a mean-field microkinetic model on rev-vdW-DF2 (worse than guessing on published processes) run on thermal ALD of Rh on Rh(100) from [RhCl(PF3)2]2, then H2O, doses: 10 Pa for 2 s then 100 Pa for 10 s, with 5 s purges (remark: this model missed its lab check; saturation is unsure, as dense layers rebuild the surface; no growth of Rh, with solid RhO2 favoured; that may be false, as this functional puts deposition too far uphill; not yet steady) finished: net Rh growth per cycle at 100 °C = 0.022 atoms/nm²